DFT results

DFT-r2SCAN run on Ca2Fe2Si2C (space group C2/m) finished: d ln M/d ln V = 6.40, modulus of hydrostatic compression = 73.2 GPa
DFT-r2SCAN run on tetragonal Co2NiPtN (space group P4/mmm, tetragonal) finished: d ln M/d ln V = 0.48, modulus of hydrostatic compression = 225 GPa